| compound | space group | case | functional | long-time d-shell moment in the paramagnet (maximum over sites) [μ_B] | largest instantaneous d-shell moment m$_{inst}$ [μ_B] | effective mass enhancement |
|---|---|---|---|---|---|---|
| Ti$_{3}$FeAl$_{4}$ | P4/mmm, tetragonal | in the Mn$_{3}$FeAl$_{4}$ lattice | PBEsol+DMFT | 0.229 | 1.668 | 1.244 |
| TiCo$_{3}$Pt$_{5}$ | Imm2, orthorhombic | - | PBEsol+DMFT | 1.192 | 1.741 | 2.646 |